Computed values

We ran DFT-r2SCAN on Ti8CO [Fm-3m] and found that its formation energy is -0.80 eV/atom.

We ran DFT-HSE06 on Ca3Ga3Ge2SbO14 [P321] and found that its formation energy is -2.22 eV/atom.

When Th4N4ClF3 [Cm] is calculated with DFT-HSE06, the theoretical band gap is 3.27 eV.

When MgHgO2 [R-3m] (-1% axial strain in the [1-100] direction) is calculated with SCAN+rVV10, the energy relative to the unstrained cell is 0.644 meV/atom and the uniaxial stress, positive in tension is -1.387 GPa.

When Sn4S6TeSe [P3m1] is calculated with rVV10, the bulk modulus is 34 GPa.

When HgBi2 [P-3m1] is calculated with HSEsol, the volume is 30.9 Å³/atom.

We ran DFT-HSE06 on La6BiPSe4 [C2/m] and found that its volume is 29.4 Å³/atom.

We ran r2SCAN+D3(BJ) on Hf5S3Se5Te2 [P3m1] (+4.5% biaxial strain parallel to (0001), zero out-of-plane strain) and found that its mean distance to the nearest neighbour is 2.692 Å, its shortest distance from Te to its first shell of neighbours is 2.897 Å and its longest distance from Te to its first shell of neighbours is 2.897 Å.

When ScGaN2 [P3m1] (-1.5% uniaxial strain along [1-100]) is calculated with DFT-r2SCAN, the energy relative to the unstrained cell is 1.729 meV/atom and the uniaxial stress, positive in tension is -2.733 GPa.

We ran MN12-SX on Hf3SSe2Te3 [P3m1] (-1.5% (0001) biaxial strain) and found that its theoretical band gap is 0.00 eV.

We ran DFT-PBEsol on GeSbO2I [I4mm] and found that its electron effective mass is 0.26 m_e.

We ran DFT (LDA) on Ba2Zn4Al2SiGe [Amm2] (-1.5% axial strain in the [001] direction) and found that its density of states within about 0.2 eV of the Fermi level is 0.379 states/eV per atom, its energy relative to the unstrained cell is 0.933 meV/atom and its uniaxial stress, positive in tension is -1.084 GPa.